LAK on r2SCAN geometries predicts that SiGe (F-43m) with Bi replacing 0.926% of the Si atoms (2.2×10²⁰ cm⁻³) (ordered alloy, periodic array of neutral dopants, at the undoped r2SCAN lattice, no spin-orbit coupling) (remark: not checked against measurements) has an E$_{F}$ − E$_{C}$ (undoped host with the same number of electrons in jellium) of 0.103 eV.

rev-vdW-DF2 gives the reaction Mo(NH)F4* → MoF4* + NH* on Mo/N-terminated β-Mo2N(001) (remark: this method missed its lab check) an activation energy (E$_{a}$) relative to the adsorbed reactant state of 1.54 eV.

transition-state theory on optB88-vdW//r2SCAN+rVV10 predicts that the reaction Ru(dmbd)(CO)3 → Ru(dmbd)(CO)2* + CO* (Ru(dmbd)(CO)3 = tricarbonyl(2,3-dimethylbutadiene)ruthenium) at a full inhibitor layer of ethanol (bound by EtOH → C2H5O* + ½ H2; 4.7 per nm²) on bare Cu(111) surface (1.48 nm² cell, gas at 10 Pa) (remark: not checked against measurements; from a constrained structure, not a true saddle; the inhibitors move aside, over an unknown barrier; with estimated vibrations) has an Arrhenius activation energy at 250 °C, relative to the adsorbed state of 1.16 eV, a common logarithm of the forward reaction rate coefficient (per second, from the adsorbed state) at 250 °C of -0.1 and a lg(r$_{f}$ / s⁻¹) per site, reverse reaction excluded, T = 250 °C of -10.5.

r2SCAN-D4/SMD//B3LYP-D4 gives the conversion of HF and SiH$_{3}$Cl to HCl and SiH$_{3}$F in an aqueous medium (undissociated molecules at 1 mol/L in pure water, no explicit solvent) (remark: checked against only a few measurements; the continuum hydrates HF too weakly) a Gibbs free energy of reaction at 25 °C of -27.5 kJ mol⁻¹.

LAK on r2SCAN geometries gives an In atom (bonded to 6 O at 2.12 to 2.51 Å) in In-Ga-Zn oxide (amorphous, 1:1:4 metal atomic ratio) (defect-free, quenched sample 2) (remark: such values missed their lab check, which had only other elements; a learned potential made the glass) an indium-115 quadrupolar coupling C_Q of 256 MHz.

HSE06 gives the H-As pair (H$_\text{i}$–As$_\text{Si}$) in 4H-silicon carbide (4H polytype, charge +1, spin 1/2, on the quasi-cubic site of Si, about Cs symmetry, nucleus: C with 1 H at 1.13 Å and 3 Si at 1.87 to 1.88 Å, 2.38 Å from the atom with the most spin) (remark: this charge is never the stable one) a ¹³C hyperfine tensor eigenvalue with the smallest absolute value of 175 MHz, an A(¹³C) principal value (second largest in magnitude) of 177 MHz, a ¹³C hyperfine principal value A$_{zz}$ (largest in magnitude) of 179 MHz and a core contribution to A$_{iso}$(¹³C) of 4.83 MHz.

PBEsol on r2SCAN+rVV10 geometries predicts that a vacuum-separated Hf$_{0.5}$Zr$_{0.5}$O$_{2}$ (100) slab containing 6 cation planes and constructed from the non-centrosymmetric orthorhombic structure (space group Pca2_1) (polar axis c, Hf and Zr in alternate planes, 1×2 cell, bare, doped with 1 Sr for Hf and 1 O vacancy per 51 Å² cell, dopants in the middle layers) (remark: not checked against measurements) has a solution energy E$_{sol}$ referenced to NaCl-type SrO and monoclinic HfO$_{2}$ of 1.067 eV per Sr.

transition-state theory on ωB97M-V//r2SCAN+rVV10 gives the reaction Si-H* + ZrCp(NMe2)3 → Si-Zr(C5H5)(NMe2)2* + HNMe2 (ligand exchange on a hydrogen-ended surface) on dimerized Si(100)-(2×1), θ(H) = 1 ML, one H on every dimer atom (1.18 nm² cell) (remark: not checked against measurements; a lower path may exist) a log10(k/s⁻¹) from the adsorbed state at 100 °C of 2.4, a log10(k/s⁻¹) from the adsorbed state at 200 °C of 4.5, a log10(k/s⁻¹) from the adsorbed state at 300 °C of 5.9 and a log10(k/s⁻¹) from the adsorbed state at 400 °C of 6.9.

PBEsol predicts that wurtzite GaN doped with 8.33% Y on the cation sites (stress-free, one quasi-random Ga44Y4N48 cell) (remark: not checked against measurements) has a longitudinal wave velocity along the c axis at constant electric displacement of 7.36 km/s.

RPBE//r2SCAN+rVV10 predicts that the removal of one surface atom as HfF4(g) on restructured bare (001) surface of monoclinic HfO$_{2}$ following exchange of 11.4 oxygen atoms per nm² for 2 F apiece (1.05 nm² cell) (remark: not checked against measurements; a rebuilt layer, which a real surface needn't reach; an upper bound) has an energy required for removal at the least strongly held site found, any ligands being taken from the surface of 2.98 eV.

DD-PBE0 on HSE06 geometries predicts that a missing In atom in cubic indium oxide (charge +1, spin 1, on the In site with 6 O at a mean 2.19 Å, about C1 symmetry, nucleus: O with 1 O at 1.31 Å and 1 In at 2.47 Å, 3.66 Å from the atom with the most spin, mean of 2 alike) (remark: a lower, rearranged state exists; the state is in doubt) has an isotropic ¹⁷O hyperfine constant A$_{iso}$ of -23.0 MHz, a ¹⁷O anisotropic hfi parameter (A∥ − a)/2 of -41.9 MHz and a net spin within the atom's Voronoi cell of 0.478 electrons.

LAK + Landauer transport predicts that the Σ21 (4-21)[11-2] symmetric tilt grain boundary in fluorite CoSi2 (remark: the same calculation in r2SCAN missed its lab check on pure metals' clean boundaries; may depend on the cell's size) has a specific resistance of 1.80 fΩ m², a mean electron reflectivity of 58.9 % and a Landauer conductance per unit area of 0.3274 ×10¹⁵ S/m².

PBE0-D3(BJ)//ωB97X-D3(BJ) predicts that the gas-phase ion-pair formation e⁻ + SeH(OtBu) → Se(OtBu)⁺ + H⁻ + e⁻ (remark: not checked against measurements) has a thermodynamic threshold (T = 0 K) of 10.41 eV.

PBEsol gives Zn on W's site in W (Im-3m) (remark: this method missed its lab check) a ΔE$_{f}$ at a hydrostatic volume change ΔV/V$_{0}$ = -1.5% of -57 meV, a ΔE$_{f}$ at a hydrostatic volume change ΔV/V$_{0}$ = +1.5% of 48 meV, a change in defect formation energy at -2% biaxial strain in the (110) plane of -118 meV, a change in defect formation energy at +2% biaxial strain in the (110) plane of 45 meV, a ΔE^f (σ ∥ [100], ε = -1%) of -24 meV and a ΔE^f (σ ∥ [100], ε = +1%) of 8 meV.

r2SCAN+rVV10 predicts that wurtzite-structure AlN (stress-free) has a static dielectric constant perpendicular to c at fixed strain of 7.74 and an ε$_{zz}$ (static, z ∥ c) at constant strain of 9.15.

HSE06 gives oxygen vacancy (V_O) in amorphous indium gallium zinc oxide with In:Ga:Zn = 1:3:6 (154-atom sample no. 8) (remark: a learned potential made the glass; not checked against measurements; the RPA puts such levels lower in energy) an E$_{CBM}$ − ε(+2/0), each charge state in its own ground-state site of 0.00 eV.